PET-MAD-S 1.6 (machine-learned potential) run on CuAgGe2P2S2 in Pm finished: mixing energy relative to CuGePS and AgGePS in the R3m structure = 19.68 meV/atom